First-principles data

Σ21 (4-21)[11-2] symmetric tilt grain boundary in fcc Au by r2SCAN -> shortest Au-Au contact 2.74 angstrom